crystal  space group  case  method  remark  result
AsCd$_{2}$P$_{3}$Sn$_{2}$  C2  conduction-band electrons  r²SCAN+SOC  The undoped crystal's own electrons and holes change the coefficient by 10 μV/K or more up to 10¹⁸ per cm³ at 900 K, and the second set's often at heavier doping and lower temperature too. Those values hang on the gap, and on giving electrons and holes the same relaxation time. r2SCAN usually makes a gap too narrow. HSE06 gives these bands a gap of 0.99 eV  peak τ-scaled power factor σS²/τ at room temperature 0.91 ×10¹⁰ W/(m K² s); peak τ-scaled power factor σS²/τ at 600 K 2.5 ×10¹⁰ W/(m K² s); peak τ-scaled power factor σS²/τ at 900 K 7.7 ×10¹⁰ W/(m K² s)
CuGaGeS$_{4}$  I$\bar{4}$  -  DFT-r2SCAN  -  max. phonon frequency 407 cm⁻¹; highest LO phonon frequency at Γ 407 cm⁻¹; mean vibrational frequency 225 cm⁻¹; Debye temperature from the first moment of the phonon density of states 432 K; widest phononic band gap 46 cm⁻¹; E$_{ZPE}$ 41.9 meV atom⁻¹
BaYCuTe3  Cmcm  -  r²SCAN+rVV10  -  nearest-neighbour Cu–Te distance 2.64 Å; nearest-neighbour Y–Te distance 3.02 Å; nearest-neighbour Ba–Te distance 3.46 Å
double perovskite Ca$_{2}$INaO$_{6}$  -  hole carriers  r²SCAN+SOC  The holes are so heavy that they may hop rather than move in bands, which the calculation assumes  peak τ-scaled power factor σS²/τ at room temperature 8.4 ×10¹⁰ W/(m K² s); peak τ-scaled power factor σS²/τ at 600 K 6.2 ×10¹⁰ W/(m K² s); peak τ-scaled power factor σS²/τ at 900 K 5.4 ×10¹⁰ W/(m K² s)
Cu$_{2}$STe$_{2}$Zr  C2/m  -  DFT-r2SCAN  -  phonon free energy F$_{ph}$(50 K) 28 meV atom⁻¹; phonon free energy F$_{ph}$(100 K) 23 meV atom⁻¹; phonon free energy F$_{ph}$(200 K) 1 meV atom⁻¹; phonon free energy F$_{ph}$(298 K) -32 meV atom⁻¹; phonon free energy F$_{ph}$(600 K) -175 meV atom⁻¹; phonon free energy F$_{ph}$(1000 K) -426 meV atom⁻¹
CF$_{2}$Gd$_{2}$  P$\bar{3}$m1  -  DFT-r2SCAN  -  max. phonon frequency 560 cm⁻¹; highest LO phonon frequency at Γ 553 cm⁻¹; mean vibrational frequency 241 cm⁻¹; Debye temperature from the first moment of the phonon density of states 462 K; widest phononic band gap 0 cm⁻¹; E$_{ZPE}$ 44.8 meV atom⁻¹
Cs$_{3}$NbSe$_{4}$  Pnma  -  r²SCAN+rVV10  -  heat capacity per unit mass at constant volume and 298 K 0.238 J/g·K
N$_{2}$Nd$_{4}$Te$_{3}$  Pnma  for T = 600 K  r²SCAN+rVV10  -  50% thermal conductivity accumulation frequency at 100 nm grain size 39 cm⁻¹; 90% thermal conductivity accumulation frequency at 100 nm grain size 434 cm⁻¹
AgCu2TaS4  P-42m  -  DFT-r2SCAN  -  Froehlich coupling parameter of the electron polaron 0.277; E$_{b}$ (electron polaron) 9.5 meV; electron effective mass including polaronic renormalisation 1.2 m0; valence-band Fröhlich constant 0.252; E$_{bind}$ of the hole polaron 8.6 meV; polaron effective mass m$_{p}$* (holes) 0.98 m0
Ru$_{3}$Sb$_{2}$Ti$_{2}$  R3m  -  DFT-r2SCAN  -  root-mean-square displacement of Ti along one axis at 298 K 0.065 Å; root-mean-square displacement of Ru along one axis at 298 K 0.057 Å; root-mean-square displacement of Sb along one axis at 298 K 0.060 Å
2H-CuFeO$_{2}$  P6$_{3}$/mmc  for T = 600 K  r²SCAN+U  -  median group velocity v$_{g}$ of the heat carriers in the most thermally resistive direction 2.5 km/s; median heat-carrier lifetime in the least thermally conductive direction 11 ps
Bi$_{3}$S$_{3}$Se  P2$_{1}$/m  hole carriers  HSE06+SOC  -  thermopower at 600 K for a doping level of 1e+18 cm⁻³ -5 μV K⁻¹; thermopower at 600 K for a doping level of 1e+19 cm⁻³ -5 μV K⁻¹; thermopower at 600 K for a doping level of 1e+20 cm⁻³ -5 μV K⁻¹; thermopower at 600 K for a doping level of 1e+21 cm⁻³ -15 μV K⁻¹
Bi$_{4}$MnS$_{7}$  C2/m  -  r²SCAN+rVV10  -  max. phonon frequency 311 cm⁻¹; highest LO phonon frequency at Γ 308 cm⁻¹
Ba$_{2}$CuLa$_{4}$O$_{10}$Pt  Cmmm  -  r²SCAN and HSE06  -  ion-clamped dielectric constant 4.65; ε$_{ion}$ 23.0; refractive index n 2.16; birefringence 0.055; reflectivity below the band gap 0.134; electronic polarizability 36.6 Å³ per formula unit
H$_{2}$O$_{4}$PTl  P2$_{1}$/c  hole carriers  HSE06+SOC  -  thermopower at room temperature for a doping level of 1e+18 cm⁻³ 629 μV K⁻¹; thermopower at room temperature for a doping level of 1e+19 cm⁻³ 432 μV K⁻¹; thermopower at room temperature for a doping level of 1e+20 cm⁻³ 239 μV K⁻¹; thermopower at room temperature for a doping level of 1e+21 cm⁻³ 89 μV K⁻¹
L12 AlCu$_{3}$  Pm$\bar{3}$m  -  DFT-r2SCAN  -  bulk resistivity at room temperature 4 μΩ-cm